Relaxed structures from a DFT study of these cases:
- an O vacancy with added H near the interface of amorphous HfO2 on amorphous SiO2
- an O vacancy near the interface of amorphous HfO2 on amorphous SiO2

They can include metastable forms and reference structures, such as a clean host or a free molecule. Learned potentials proposed many of the starting structures, and made any amorphous part.

A periodic cell (HHf40O149Si35, charge +1), relaxed in r2SCAN:
225
Lattice="11 0 0 0 11 0 0 0 24.3671" pbc="T T T"
O 7.035 3.677 0.08
Si 7.989 2.358 0.198
Hf 8.049 7.356 0.158
Hf 3.355 10.776 0.208
O 1.229 3.263 0.561
O 0.924 8.692 0.762
Hf 4.362 7.597 0.868
O 7.008 1.258 0.952
O 9.309 2.766 1.098
Hf 10.586 4.575 1.133
O 6.268 8.029 1.245
O 1.679 0.302 1.295
O 8.72 5.787 1.452
O 9.01 8.689 1.464
Hf 7.234 10.073 1.498
Hf 10.847 10.479 1.494
O 3.532 9.316 1.822
O 4.011 0.922 1.86
O 8.971 0.125 2.029
Hf 2.284 2.137 2.06
O 0.655 5.834 2.259
O 3.413 6.71 2.409
O 4.141 3.388 2.532
Hf 5.657 1.964 2.696
O 5.81 10.82 2.95
O 0.088 1.246 2.977
O 7.353 3.046 2.974
Hf 9.202 1.874 3.144
Hf 1.548 7.632 3.091
O 0.17 9.196 3.088
O 9.783 4.116 3.232
Hf 7.897 5.002 3.174
O 1.426 3.394 3.386
O 7.494 9.191 3.379
Hf 9.291 8.377 3.47
Hf 3.701 10.46 3.468
Hf 4.011 5.146 3.623
O 5.971 5.564 3.579
O 2.522 1.009 3.902
Hf 0.384 4.936 4.304
O 8.32 6.712 4.308
O 10.885 7.085 4.342
O 2.782 8.712 4.338
O 8.169 0.61 4.432
O 2.168 5.955 4.548
O 5.424 1.688 4.658
Hf 6.596 10.188 4.896
Hf 1.091 1.889 5.034
O 9.971 2.322 5.188
O 3.941 3.912 5.307
O 4.587 10.254 5.26
O 7.581 4.467 5.421
O 9.295 9.144 5.434
O 4.43 6.34 5.468
O 6.079 8.244 5.489
Hf 6.499 6.285 5.652
O 1.295 3.824 5.798
O 10.18 5.247 6.004
Hf 4.014 8.396 6.046
O 0.253 0.207 6.051
Hf 9.172 0.35 6.157
Hf 9.851 7.258 6.159
Hf 4.486 2.245 6.318
Hf 8.989 3.64 6.528
Hf 2.763 5.152 6.5
O 2.506 1.684 6.554
O 7.226 10.707 6.741
O 8.05 6.844 6.988
O 8.29 1.877 7.118
O 0.399 7.987 7.146
O 2.558 9.539 7.172
O 3.236 6.977 7.463
O 5.891 2.981 7.607
Hf 0.61 10.003 7.661
O 4.768 0.683 7.807
O 3.403 3.706 7.928
O 1.244 5.449 7.94
O 5.819 5.856 7.939
O 4.937 8.952 7.907
O 0.034 2.93 8.057
O 9.725 10.652 8.172
Hf 6.754 1.067 8.28
Hf 1.877 2.305 8.428
O 8.792 4.297 8.461
Hf 1.674 7.308 8.748
O 1.716 0.315 8.79
Hf 7.793 6.127 8.845
Hf 3.59 10.328 8.75
Hf 5.046 4.074 9.238
Hf 10.828 4.62 9.192
O 9.784 6.492 9.248
Hf 4.857 7.407 9.183
O 0.465 8.824 9.512
H 3.405 1.724 9.637
O 8.324 1.69 9.613
O 3.106 8.474 9.649
O 6.966 10.493 9.585
O 6.916 7.662 9.713
O 3.775 5.801 9.876
O 5.865 2.304 10.095
Hf 9.262 10.997 10.114
O 1.442 3.53 10.228
O 6.767 4.83 10.152
O 1.058 6.186 10.43
Hf 7.956 3.279 10.669
O 9.036 9.072 10.805
O 10.751 0.909 10.912
O 9.903 3.788 10.902
Hf 10.47 7.634 10.896
O 4.069 10.66 10.969
O 4.017 3.719 11.148
O 5.083 8.273 11.131
Hf 7.026 9.219 11.081
Hf 4.309 1.756 11.433
Hf 2.577 5.102 11.468
Hf 0.325 2.571 11.764
O 7.825 0.005 11.975
O 9.106 6.512 11.965
Si 4.238 9.373 11.977
O 2.385 1.73 12.269
O 7.875 2.583 12.474
O 0.526 7.808 12.539
O 5.613 1.387 12.823
O 1.065 4.287 12.908
O 3.021 8.93 12.901
Si 7.225 1.176 12.951
O 3.421 6.005 13.009
O 7.389 8.137 12.99
O 5.503 9.729 13.024
Si 8.539 7.007 13.368
O 0.296 1.911 13.652
Si 1.81 1.392 13.789
Si 0.214 7.533 14.091
Si 6.232 8.667 14.055
O 1.792 10.838 14.094
O 9.653 4.143 14.225
O 7.773 5.903 14.255
Si 4.311 6.097 14.346
O 5.319 7.391 14.305
O 9.617 7.799 14.291
Si 2.389 9.388 14.337
Si 0.261 4.487 14.368
O 7.623 0.852 14.482
O 5.087 4.678 14.543
O 0.499 6.054 14.622
O 2.794 2.139 14.811
O 1.194 8.498 14.922
Si 8.448 4.73 15.162
O 7.038 9.4 15.236
O 3.559 9.413 15.453
O 7.229 3.79 15.701
O 3.506 6.347 15.74
Si 7.72 10.839 15.715
O 0.7 3.789 15.752
Si 5.614 3.934 15.903
O 4.941 2.479 16.163
Si 3.4 2.01 16.312
O 9.235 10.837 16.307
O 9.203 5.353 16.442
O 3.137 0.529 16.868
O 0.324 1.396 16.855
O 6.827 0.31 16.966
Si 3.437 9.961 16.985
Si 0.898 2.918 17.093
O 5.095 4.829 17.168
Si 4.248 6.224 17.187
O 2.509 2.929 17.307
O 5.374 7.364 17.411
Si 10.038 0.623 17.492
O 4.812 9.851 17.742
O 2.429 9.054 17.863
Si 8.98 5.694 18
O 7.677 6.57 18.179
Si 6.227 10.41 18.154
O 9.168 1.785 18.255
O 3.149 6.49 18.344
O 0.169 3.459 18.443
O 10.25 6.522 18.534
O 7.091 9.074 18.479
Si 6.506 7.559 18.556
O 10.441 10.578 18.664
O 8.729 4.33 18.821
Si 2.642 7.903 19.004
Si 9.71 3.085 19.08
O 6.051 0.313 19.455
O 1.252 7.66 19.731
Si 10.725 7.23 19.898
O 5.957 7.178 20.036
O 3.684 8.406 20.157
Si 9.923 10.182 20.155
O 9.882 8.572 20.252
O 8.45 10.764 20.448
Si 7.054 0.529 20.681
O 9.716 2.849 20.699
O 7.239 2.114 20.82
O 10.563 6.166 21.116
Si 4.755 7.574 21.055
O 10.91 10.842 21.26
O 3.974 6.282 21.649
Si 8.398 2.86 21.656
O 7.861 4.334 22.04
O 6.344 10.965 22.007
O 5.429 8.491 22.238
O 0.984 1.845 22.636
O 5.229 4.228 22.636
Si 0.414 0.31 22.713
O 2.609 4.11 22.746
Si 10.675 6.562 22.683
O 1.02 7.518 22.736
Si 3.898 5.145 22.825
Si 6.167 9.727 22.994
O 8.563 2.036 23.065
O 1.712 10.266 23.063
Si 6.705 4.629 23.154
O 9.422 7.425 23.155
Si 1.992 2.803 23.497
O 6.769 6.159 23.593
O 10.772 5.293 23.694
Si 1.608 8.664 23.669
O 3.222 8.612 23.839
O 7.528 9.337 23.789
O 10.445 0.007 23.944
O 3.137 1.81 24.081
O 3.942 5.923 24.235
O 5.303 10.274 24.276

A periodic cell (HHf40O149Si35, charge +1), relaxed in r2SCAN:
225
Lattice="11 0 0 0 11 0 0 0 24.3671" pbc="T T T"
O 7.044 3.685 0.086
Si 8.009 2.372 0.187
Hf 8.058 7.364 0.158
Hf 3.348 10.768 0.213
O 1.223 3.276 0.567
O 0.865 8.728 0.65
O 7.044 1.256 0.937
Hf 4.366 7.609 0.885
O 9.325 2.795 1.086
Hf 10.615 4.605 1.145
O 1.681 0.28 1.301
O 6.276 8.032 1.251
Hf 10.857 10.431 1.428
O 8.736 5.802 1.459
O 9.046 8.699 1.45
Hf 7.273 10.081 1.494
O 3.503 9.304 1.85
O 4.027 0.911 1.855
O 9.024 0.137 2.022
Hf 2.28 2.128 2.054
O 0.65 5.883 2.292
O 3.446 6.715 2.447
O 4.179 3.39 2.515
Hf 5.681 1.962 2.676
O 0.167 1.389 2.933
O 5.862 10.816 2.938
O 7.391 3.03 2.964
Hf 9.247 1.886 3.115
O 0.209 9.164 3.054
O 9.818 4.127 3.242
Hf 7.909 4.985 3.156
Hf 1.624 7.639 3.176
O 1.527 3.477 3.394
O 7.556 9.17 3.353
Hf 9.346 8.329 3.462
Hf 3.75 10.47 3.481
Hf 4.021 5.112 3.64
O 5.989 5.543 3.579
O 2.58 1.037 3.907
Hf 0.391 4.996 4.326
O 8.356 6.673 4.317
O 8.197 0.616 4.414
O 10.93 7.113 4.434
O 2.804 8.747 4.396
O 5.423 1.706 4.63
O 2.207 5.992 4.583
Hf 6.689 10.145 4.883
Hf 1.141 1.989 4.974
O 9.995 2.327 5.201
O 4.699 10.204 5.216
O 3.907 3.908 5.31
O 7.579 4.419 5.41
O 9.295 9.106 5.412
O 4.504 6.295 5.546
O 6.178 8.207 5.466
Hf 6.563 6.257 5.639
O 0.325 0.179 5.713
O 1.28 3.889 5.814
O 10.161 5.266 6.025
Hf 9.231 0.387 6.123
Hf 4.128 8.361 6.071
Hf 9.851 7.28 6.24
Hf 4.494 2.238 6.299
Hf 8.992 3.627 6.52
O 2.474 1.702 6.558
Hf 2.772 5.162 6.554
O 7.327 10.648 6.768
O 8.051 6.771 7.05
O 2.823 9.619 7.118
O 8.354 1.848 7.191
O 0.449 8.099 7.167
Hf 0.93 10.116 7.25
O 3.172 6.997 7.469
O 4.782 0.637 7.612
O 5.928 2.896 7.619
O 5.031 8.813 7.889
O 10.031 10.635 7.906
O 3.437 3.684 7.956
O 1.238 5.49 7.977
O 0.116 2.888 8.085
O 5.82 5.773 8.088
Hf 6.728 0.959 8.28
Hf 1.937 2.261 8.485
O 8.848 4.235 8.456
O 1.794 0.258 8.732
Hf 1.62 7.378 8.783
Hf 7.788 6.045 8.949
Hf 3.846 10.333 8.854
Hf 10.851 4.588 9.197
O 9.806 6.481 9.21
Hf 5.123 4.03 9.259
Hf 4.863 7.38 9.266
H 3.551 1.552 9.592
O 3.093 8.495 9.605
O 0.346 8.945 9.637
O 6.033 10.468 9.621
O 8.391 1.079 9.697
O 6.899 7.607 9.784
O 3.79 5.785 9.929
Hf 9.981 10.705 9.872
O 5.966 2.211 10.088
O 6.908 4.621 10.178
O 1.465 3.554 10.266
O 1.044 6.233 10.472
Hf 8.011 2.915 10.557
O 8.967 9.181 10.716
O 0.031 0.936 10.889
O 9.884 3.68 10.857
Hf 10.373 7.606 10.906
Hf 6.944 9.348 11.02
O 4.046 3.655 11.067
O 5.024 8.341 11.209
O 3.811 10.653 11.18
Hf 4.305 1.703 11.473
Hf 2.604 5.072 11.455
Hf 0.335 2.615 11.837
O 8.934 6.577 11.901
Si 4.099 9.341 12.113
O 7.417 10.883 12.168
O 2.424 1.893 12.323
O 7.927 2.433 12.419
O 0.351 7.852 12.562
O 5.523 1.569 12.962
O 1.008 4.339 12.951
O 3.444 5.92 13.024
O 7.21 8.173 12.957
O 2.885 8.717 12.964
Si 7.101 1.182 13.058
Si 8.357 7.035 13.321
O 5.209 9.751 13.272
O 0.315 1.86 13.684
Si 1.856 1.426 13.812
O 1.988 10.86 13.984
Si 0.039 7.605 14.117
Si 6.114 8.688 14.107
O 9.621 4.168 14.247
O 7.676 5.865 14.192
O 9.431 7.804 14.272
Si 0.217 4.567 14.407
Si 4.289 6.055 14.39
O 5.295 7.348 14.402
Si 2.295 9.347 14.356
O 7.55 0.931 14.584
O 5.055 4.634 14.604
O 0.413 6.144 14.655
O 2.776 2.186 14.874
O 0.953 8.661 14.917
Si 8.389 4.758 15.152
O 6.993 9.418 15.249
O 3.401 9.294 15.531
O 7.207 3.801 15.745
O 0.687 3.854 15.774
O 3.448 6.292 15.771
Si 7.671 10.845 15.755
Si 5.59 3.914 15.966
O 4.927 2.457 16.253
O 9.204 10.836 16.304
Si 3.377 2.005 16.366
O 9.135 5.44 16.41
O 0.283 1.427 16.832
O 3.078 0.508 16.863
O 6.813 0.299 17.036
Si 3.359 9.939 17.02
Si 0.872 2.942 17.093
O 5.063 4.822 17.222
Si 4.199 6.208 17.217
O 2.475 2.922 17.353
O 5.318 7.357 17.44
Si 10.008 0.638 17.475
O 4.764 9.851 17.727
Si 8.939 5.72 17.983
O 2.365 9.078 17.956
O 9.136 1.796 18.242
O 7.635 6.58 18.204
Si 6.166 10.398 18.192
O 0.136 3.477 18.44
O 3.103 6.492 18.375
O 10.213 6.536 18.529
O 7.023 9.064 18.532
Si 6.45 7.547 18.583
O 10.418 10.594 18.647
O 8.694 4.338 18.776
Si 9.674 3.1 19.057
Si 2.602 7.898 19.055
O 5.979 0.293 19.501
O 1.218 7.633 19.777
Si 10.68 7.232 19.902
O 5.915 7.147 20.062
Si 9.897 10.199 20.135
O 3.653 8.403 20.199
O 9.855 8.589 20.245
O 8.422 10.78 20.431
Si 7.022 0.532 20.69
O 9.682 2.87 20.676
O 7.207 2.119 20.821
O 10.501 6.168 21.119
Si 4.733 7.572 21.085
O 10.893 10.867 21.231
Si 8.373 2.87 21.641
O 3.95 6.29 21.691
O 7.837 4.342 22.032
O 6.346 10.977 22.039
O 5.427 8.495 22.253
O 0.991 1.867 22.614
Si 0.423 0.33 22.674
O 5.218 4.234 22.666
Si 10.678 6.577 22.676
O 1.037 7.516 22.676
O 2.604 4.121 22.767
Si 3.889 5.152 22.859
Si 6.163 9.729 23.011
O 1.729 10.287 23.003
O 8.567 2.054 23.051
Si 6.7 4.637 23.162
O 9.438 7.449 23.166
Si 1.983 2.812 23.503
O 6.775 6.167 23.599
Si 1.608 8.682 23.599
O 10.791 5.322 23.706
O 3.213 8.623 23.845
O 7.533 9.342 23.795
O 10.458 0.037 23.91
O 3.115 1.813 24.106
O 3.939 5.928 24.271
O 5.299 10.261 24.298

A periodic cell (HHf40O149Si35, charge +2, net moment 1 μB), relaxed in r2SCAN:
225
Lattice="11 0 0 0 11 0 0 0 24.3671" pbc="T T T"
O 7.036 3.679 0.092
Hf 8.057 7.353 0.139
Si 8.005 2.37 0.188
Hf 3.338 10.747 0.221
O 1.211 3.275 0.577
O 0.845 8.695 0.605
Hf 4.361 7.584 0.899
O 7.047 1.252 0.957
O 9.318 2.804 1.093
Hf 10.614 4.617 1.145
O 1.661 0.252 1.304
O 6.269 8.02 1.251
O 9.052 8.7 1.426
Hf 10.844 10.373 1.372
O 8.745 5.814 1.481
Hf 7.273 10.067 1.48
O 4.019 0.885 1.864
O 3.461 9.266 1.879
O 9.043 0.126 2.002
Hf 2.273 2.105 2.034
O 0.67 5.861 2.324
O 4.194 3.365 2.522
O 3.451 6.689 2.48
Hf 5.683 1.94 2.687
O 0.184 1.428 2.941
O 5.835 10.781 2.944
O 7.389 3.018 2.983
O 0.217 9.129 3.031
Hf 9.245 1.876 3.092
Hf 7.922 4.966 3.172
Hf 1.625 7.618 3.192
O 9.833 4.126 3.253
O 7.558 9.158 3.332
O 1.573 3.471 3.433
Hf 9.342 8.302 3.432
Hf 3.743 10.445 3.489
Hf 4.027 5.073 3.644
O 5.992 5.517 3.598
O 2.575 1 3.89
O 8.349 6.671 4.326
O 8.175 0.601 4.374
Hf 0.404 4.963 4.356
O 10.928 7.087 4.43
O 2.783 8.727 4.464
O 5.414 1.677 4.649
O 2.209 5.949 4.625
Hf 1.126 1.94 4.916
Hf 6.663 10.136 4.853
O 9.998 2.309 5.187
O 3.951 3.89 5.344
O 4.664 10.218 5.269
O 7.624 4.431 5.433
O 6.137 8.206 5.437
O 9.28 9.097 5.369
Hf 6.572 6.248 5.623
O 4.505 6.297 5.564
O 0.308 0.134 5.67
O 1.329 3.798 5.9
Hf 9.217 0.35 6.069
O 10.197 5.272 6.053
Hf 4.119 8.359 6.088
Hf 9.844 7.288 6.224
Hf 4.48 2.192 6.32
O 2.457 1.584 6.544
Hf 2.812 5.175 6.548
Hf 9.043 3.61 6.562
O 7.265 10.674 6.728
O 8.037 6.789 7.051
O 0.471 8.082 7.134
O 8.378 1.824 7.163
Hf 0.894 10.11 7.234
O 2.821 9.685 7.349
O 3.153 7.016 7.446
O 5.947 2.867 7.627
O 4.748 0.678 7.777
O 9.921 10.469 7.807
O 3.446 3.64 7.94
O 5.108 8.684 7.92
O 10.867 3.058 7.955
O 1.281 5.446 8.025
O 5.809 5.744 8.117
Hf 1.697 2.494 8.219
Hf 6.797 0.971 8.264
O 8.776 4.258 8.497
O 1.079 0.579 8.741
Hf 1.652 7.39 8.771
Hf 7.766 6.03 8.928
Hf 4.15 10.162 8.919
Hf 10.775 4.679 9.237
O 9.789 6.529 9.217
Hf 5.112 3.98 9.262
H 2.51 0.855 9.442
Hf 4.898 7.281 9.373
O 6.197 10.38 9.539
O 0.431 8.978 9.596
O 8.429 1.138 9.664
O 3.158 8.41 9.672
Hf 10.107 10.772 9.795
O 3.799 5.712 9.932
O 6.923 7.548 9.869
O 5.875 2.131 10.122
O 1.385 3.506 10.172
O 6.865 4.582 10.202
O 1.039 6.24 10.478
Hf 8.017 2.924 10.589
O 9.065 9.273 10.681
O 9.866 3.701 10.88
Hf 10.418 7.67 10.912
O 3.946 3.567 11.006
Hf 7.068 9.337 11.021
O 3.953 10.686 11.148
O 10.835 0.861 11.188
O 5.091 8.389 11.237
Hf 2.563 5.047 11.466
Hf 4.358 1.702 11.585
Hf 0.33 2.6 11.842
O 8.973 6.659 11.899
Si 4.167 9.377 12.149
O 7.264 10.949 12.126
O 2.41 1.835 12.322
O 7.896 2.458 12.45
O 0.38 7.897 12.568
O 1.046 4.354 12.916
O 2.895 8.807 12.941
O 3.469 5.924 12.973
O 7.259 8.235 12.979
Si 7.077 1.216 13.103
O 5.5 1.676 13.102
Si 8.398 7.076 13.336
O 5.212 9.787 13.351
O 0.339 1.979 13.739
Si 1.847 1.443 13.844
O 1.889 10.876 14.043
Si 0.078 7.605 14.124
Si 6.137 8.704 14.137
O 9.642 4.176 14.216
O 7.709 5.887 14.17
O 9.475 7.822 14.294
Si 0.241 4.548 14.393
Si 4.308 6.057 14.354
O 5.321 7.346 14.352
Si 2.304 9.377 14.368
O 7.578 0.89 14.586
O 5.062 4.631 14.564
O 0.441 6.129 14.611
O 2.827 2.184 14.863
O 1.01 8.622 14.943
Si 8.412 4.766 15.127
O 7.021 9.399 15.293
O 3.433 9.338 15.518
O 7.222 3.807 15.697
O 3.463 6.31 15.726
O 0.709 3.869 15.774
Si 7.708 10.829 15.783
Si 5.607 3.923 15.934
O 4.958 2.465 16.246
O 9.247 10.839 16.3
Si 3.408 2.018 16.37
O 9.155 5.43 16.394
O 0.317 1.438 16.836
O 3.099 0.528 16.878
Si 3.382 9.958 17.02
O 6.859 0.297 17.062
Si 0.897 2.957 17.098
O 5.076 4.841 17.178
Si 4.202 6.22 17.182
O 2.503 2.947 17.34
O 5.314 7.373 17.422
Si 10.045 0.642 17.478
O 4.79 9.864 17.718
O 2.385 9.084 17.938
Si 8.938 5.713 17.966
O 9.171 1.794 18.247
O 7.617 6.554 18.164
Si 6.191 10.391 18.205
O 3.097 6.49 18.333
O 0.159 3.489 18.443
O 10.198 6.545 18.515
O 7.036 9.048 18.538
Si 6.451 7.535 18.568
O 10.44 10.583 18.64
O 8.707 4.332 18.765
Si 2.604 7.892 19.028
Si 9.697 3.105 19.059
O 5.993 0.276 19.518
O 1.218 7.626 19.746
Si 10.682 7.228 19.887
O 5.914 7.127 20.047
Si 9.913 10.193 20.127
O 3.654 8.384 20.18
O 9.865 8.585 20.248
O 8.443 10.78 20.437
Si 7.041 0.527 20.7
O 9.696 2.879 20.681
O 7.222 2.115 20.822
O 10.504 6.158 21.104
Si 4.735 7.561 21.07
O 10.925 10.863 21.209
Si 8.386 2.869 21.641
O 3.954 6.288 21.7
O 7.843 4.338 22.04
O 6.367 10.982 22.056
O 5.424 8.498 22.233
O 1.003 1.862 22.615
O 1.051 7.505 22.639
Si 0.442 0.324 22.652
O 5.216 4.223 22.667
Si 10.686 6.572 22.657
O 2.604 4.116 22.778
Si 3.892 5.146 22.861
Si 6.156 9.723 23.005
O 1.749 10.28 22.997
O 8.572 2.052 23.058
Si 6.698 4.625 23.16
O 9.444 7.439 23.157
Si 1.978 2.813 23.511
O 6.771 6.156 23.6
Si 1.617 8.665 23.569
O 10.803 5.332 23.71
O 7.523 9.327 23.796
O 10.462 0.022 23.876
O 3.217 8.608 23.858
O 3.096 1.813 24.15
O 3.94 5.913 24.282
O 5.292 10.251 24.302

A periodic cell (HHf40O149Si35, charge +3), relaxed in r2SCAN:
225
Lattice="11 0 0 0 11 0 0 0 24.3671" pbc="T T T"
O 7.049 3.668 0.097
Hf 8.051 7.352 0.125
Si 8.008 2.354 0.193
Hf 3.36 10.772 0.196
O 1.236 3.282 0.552
Hf 4.376 7.59 0.833
O 0.961 8.682 0.801
O 7.032 1.26 0.978
O 9.326 2.76 1.108
Hf 10.608 4.576 1.125
O 6.273 8.032 1.231
O 1.696 0.339 1.317
O 8.736 5.794 1.453
O 9.019 8.671 1.451
Hf 7.245 10.058 1.47
Hf 10.873 10.489 1.51
O 4.06 0.923 1.83
O 3.534 9.316 1.815
O 8.981 0.104 2.035
Hf 2.38 2.186 1.994
O 0.667 5.834 2.283
O 3.429 6.716 2.404
O 4.173 3.401 2.518
Hf 5.689 1.951 2.674
O 5.814 10.804 2.949
O 7.357 3.062 2.987
O 0.048 1.153 3.088
Hf 9.189 1.863 3.132
Hf 7.927 5 3.144
Hf 1.545 7.639 3.054
O 0.171 9.186 3.101
O 9.795 4.122 3.244
O 1.412 3.368 3.364
Hf 9.296 8.364 3.44
O 7.494 9.166 3.359
Hf 3.715 10.457 3.446
Hf 4.042 5.166 3.589
O 5.998 5.581 3.577
O 2.556 1.024 3.832
Hf 0.39 4.922 4.32
O 8.32 6.709 4.326
O 2.793 8.699 4.343
O 8.146 0.614 4.426
O 10.894 7.076 4.357
O 2.188 5.915 4.556
O 5.45 1.679 4.652
Hf 1.091 1.847 4.929
Hf 6.598 10.171 4.85
O 9.955 2.323 5.184
O 4.007 3.933 5.307
O 4.582 10.261 5.272
O 9.273 9.162 5.416
O 7.585 4.465 5.474
O 4.445 6.356 5.463
O 6.072 8.251 5.492
Hf 6.527 6.283 5.594
O 1.337 3.757 5.834
O 10.189 5.252 6.031
Hf 4.023 8.402 6.028
O 0.262 0.253 6.136
Hf 9.19 0.339 6.112
Hf 9.826 7.276 6.151
Hf 4.506 2.261 6.279
O 2.565 1.636 6.446
Hf 2.809 5.178 6.456
Hf 9.019 3.624 6.557
O 7.223 10.68 6.715
O 8.019 6.839 7.01
O 8.319 1.849 7.132
O 0.313 8.082 7.175
O 2.485 9.486 7.262
O 3.265 6.973 7.481
O 5.893 2.911 7.677
Hf 0.569 10.09 7.79
O 4.701 0.695 7.933
O 10.885 3.012 7.95
O 3.394 3.687 7.914
O 1.256 5.478 7.875
O 4.924 8.954 7.938
O 5.78 5.811 8.029
Hf 6.79 0.977 8.184
Hf 1.73 2.43 8.158
O 9.668 10.712 8.221
O 8.788 4.309 8.543
Hf 1.638 7.355 8.669
O 1.808 0.496 8.819
Hf 7.749 6.104 8.844
Hf 3.548 10.233 8.787
H 4.756 1.506 9.117
Hf 10.847 4.71 9.152
O 9.774 6.537 9.216
Hf 4.835 7.4 9.216
Hf 4.963 4.124 9.269
O 0.48 8.889 9.554
O 6.963 10.459 9.572
O 8.044 1.753 9.701
O 3.07 8.427 9.688
O 6.877 7.596 9.797
O 5.046 2.07 9.926
O 3.805 5.765 9.923
O 1.504 3.434 10.078
Hf 9.119 0.037 10.152
O 6.728 4.664 10.186
O 1.057 6.189 10.359
Hf 8.178 3.403 10.705
O 9.022 9.106 10.82
O 10.59 1.005 10.904
O 10.072 3.91 10.917
Hf 10.454 7.65 10.888
O 4.013 10.76 11.008
O 5.027 8.363 11.131
Hf 6.992 9.205 11.116
O 3.952 3.74 11.364
Hf 2.562 5.198 11.563
Hf 0.421 2.566 11.705
Hf 4.184 1.794 11.763
O 9.036 6.521 11.897
O 7.763 0.03 11.978
Si 4.201 9.46 12.012
O 2.26 1.562 12.34
O 7.923 2.61 12.444
O 0.557 7.676 12.509
O 5.661 1.496 12.923
O 1.109 4.28 12.876
O 2.949 9.084 12.908
Si 7.277 1.227 12.986
O 3.399 6.138 13.049
O 7.364 8.156 12.992
O 5.492 9.78 13.035
Si 8.509 6.999 13.333
O 0.206 2.016 13.643
Si 1.627 1.321 13.89
Si 0.219 7.443 14.071
Si 6.235 8.723 14.08
O 9.617 4.146 14.187
O 7.746 5.901 14.22
O 9.626 7.765 14.221
O 1.442 10.776 14.175
Si 0.233 4.41 14.348
O 5.303 7.469 14.35
Si 4.3 6.173 14.397
Si 2.272 9.42 14.364
O 7.715 0.895 14.492
O 5.054 4.736 14.535
O 0.485 5.973 14.611
O 2.758 1.976 14.817
O 1.203 8.379 14.919
Si 8.429 4.741 15.146
O 7.08 9.457 15.221
O 3.465 9.559 15.429
O 0.667 3.724 15.73
O 7.202 3.803 15.664
Si 7.792 10.873 15.73
O 3.506 6.398 15.791
Si 5.592 3.954 15.88
O 4.923 2.487 16.074
Si 3.404 2.004 16.328
O 9.31 10.831 16.298
O 9.188 5.366 16.418
O 0.387 1.373 16.879
O 6.917 0.342 16.989
O 3.177 0.576 17.015
Si 3.454 9.998 17.002
Si 0.914 2.915 17.105
O 5.072 4.808 17.166
Si 4.254 6.219 17.234
O 2.528 2.991 17.259
Si 10.092 0.604 17.51
O 5.404 7.33 17.458
O 4.906 9.824 17.576
O 2.488 9.065 17.887
Si 9.009 5.687 17.991
Si 6.267 10.402 18.125
O 7.72 6.57 18.213
O 9.214 1.769 18.252
O 3.159 6.487 18.39
O 0.197 3.455 18.453
O 10.297 6.498 18.516
O 7.124 9.069 18.476
Si 6.545 7.554 18.585
O 10.471 10.554 18.681
O 8.754 4.313 18.794
Si 2.666 7.913 19.033
Si 9.732 3.075 19.08
O 6.026 0.28 19.437
O 1.263 7.697 19.743
Si 10.745 7.222 19.883
O 6.002 7.191 20.072
O 3.718 8.414 20.177
O 9.871 8.544 20.245
Si 9.915 10.155 20.158
O 8.441 10.749 20.426
Si 7.042 0.509 20.655
O 9.716 2.842 20.7
O 7.234 2.093 20.809
O 10.597 6.154 21.104
Si 4.781 7.567 21.07
O 10.885 10.81 21.288
Si 8.39 2.842 21.644
O 3.994 6.271 21.649
O 7.851 4.313 22.044
O 6.334 10.947 21.987
O 5.435 8.463 22.285
O 0.983 1.833 22.639
Si 0.401 0.301 22.722
O 2.601 4.111 22.726
O 5.221 4.202 22.663
Si 10.682 6.556 22.666
Si 3.898 5.135 22.818
O 1.018 7.518 22.758
Si 6.171 9.725 22.989
O 8.565 2.022 23.064
O 9.416 7.41 23.126
O 1.705 10.265 23.09
Si 6.702 4.608 23.16
Si 1.983 2.812 23.476
O 6.762 6.137 23.611
O 10.775 5.298 23.699
Si 1.612 8.66 23.683
O 3.229 8.621 23.834
O 7.539 9.345 23.786
O 10.45 0.01 23.974
O 3.129 1.841 24.114
O 3.927 5.913 24.234
O 5.313 10.284 24.277
